Simulation summary

* ZrSnSe$_{4}$, 2D slab: LDA (remark: doubtful) work function 6.2 eV